First-principles data

Formula	Space group	Theory	Result	experimental value
MgLaSb2	P4/nmm, No. 129	r2SCAN+rVV10	number of 5d electrons per lanthanum atom in filled states 2.3; number of 4f electrons per lanthanum atom in filled states 0.2; EF-referenced center of mass of the occupied La 4f partial DOS -1.96 eV; number of 5s electrons per antimony atom in filled states 1.6; EF-referenced center of mass of the occupied Sb 5s partial DOS -9.77 eV; number of 5p electrons per antimony atom in filled states 3.8	-
Ac2GeAt2	R-3m, No. 166	r2SCAN+rVV10 shifted to the HSE06 gap	refractive index in the long-wavelength limit 3.15; electronic contribution to the dielectric constant 9.91; index of refraction at 589 nm 2.50; Δn(λ → ∞) 0.526; double refraction for 589 nm light 0.855; direct optical absorption onset E_onset at 1 μm⁻¹ 0.85 eV	-
Fe9V2La	R-3m, No. 166	DFT-r2SCAN	worst-axis ρ0λ 21.8 ×10⁻¹⁶ Ω m²; transport spin polarization 59 %	-
ferroelastic lead orthophosphate	-	r2SCAN shifted to the HSE06 gap + SOC	n (λ = 589 nm, E at 32° to a) 2.09; refractive index at 589 nm for light polarized along b 2.10; principal refractive index at 589 nm (axis inclined 20° to c) 2.12	refractive index 1.9702 (single crystal, at 589 nm, in the basal plane)
K2MnGeF6	R-3	r2SCAN+U	calculated Eg (direct) 3.94 eV	-
C18H34B2FeN2	P-1, No. 2	r2SCAN + SOC	r²SCAN bandgap including SOC 3.10 eV	-
ordered Rb1.5Na0.5BeH4	P-3m1, No. 164	DFT-r2SCAN	dE_g/dP 21.0 meV/GPa; calculated change in band gap per unit volumetric strain -0.44 eV; calculated change in the smallest direct energy gap per unit volumetric strain -0.71 eV; bulk modulus of elasticity 21.0 GPa	-
Mo2LaRbO8	P4/nnc, No. 126	DFT-r2SCAN	elastic stiffness constant C11 69.5 GPa; elastic stiffness constant C12 18.3 GPa; elastic stiffness constant C13 36.7 GPa; elastic stiffness constant C33 90.0 GPa; elastic stiffness constant C44 36.4 GPa; elastic stiffness constant C66 23.3 GPa	-
ordered Sr2.5Ca0.5As2	Immm, No. 71	r2SCAN+rVV10	shortest Sr–As distance 3.01 Å; shortest Ca–As distance 3.07 Å	-
C3Se2Cl4	P21/m, No. 11	r2SCAN+rVV10 shifted to the HSE06 gap	principal refractive index at 589 nm (axis inclined 39° to c) 1.72; n (λ = 589 nm, E at 40° to a) 2.54; refractive index at 589 nm for light polarized along b 2.93	-
BaScPt2Ga2	P-3m1	DFT-r2SCAN	CIELAB lightness L* 77; redness (a*) 10; color parameter b* 5; C* (CIELAB color) 11	-
Al2Au3La	Cmcm, No. 63	DFT-r2SCAN	compression modulus 96 GPa	-